First-principles data

When aqueous [Ga(C10H12N2O8)(OH)]²⁻ (octahedral, singlet, ligand bound by 2 amine N and 3 carboxyl O; ligand, in any protonation state: ethylenediaminetetraacetate) is calculated with B3LYP-D4/C-PCM with 12 explicit outer waters, the mean bond length from Ga to the ligand's carboxyl O is 1.991 Å, the mean bond length from Ga to the ligand's amine N is 2.175 Å, the mean bond length from Ga to hydroxide is 1.872 Å, the number of hydrogen bonds donated to the outer waters is 1 and the number of hydrogen bonds accepted from the outer waters is 9.